Simulation summary

GeC₂O₆ (space group C222, #21) was studied in r²SCAN (remark: doubtful), where its direction-averaged hole mass m_h (harmonic mean) equals 2.411 mₑ.